DFT results

A15 W$_{3}$Si (space group Pm-3n) by vdW-DF3-opt1 -> atomic volume 15 Å³/atom
orthorhombic Co$_{2}$IrNb (space group Ama2) by SevenNet-0 (machine-learned potential) -> atomic volume 13 Å³/atom
tetragonal SnS$_{2}$ (space group I-42d) by r²SCAN -> atomic volume 29 Å³/atom
orthorhombic ordered IrRh$_{2}$Al$_{1.5}$Ga$_{1.5}$ (space group Pmmm), superlattice with a 2 + 2 repeat by r²SCAN -> atomic volume 13 Å³/atom